ωB97X-D3(BJ) predicts that gaseous Si(OCH3)2(N(SiH3)2)(CH2CH2CH3) has a dipole moment μ of 1.59 D.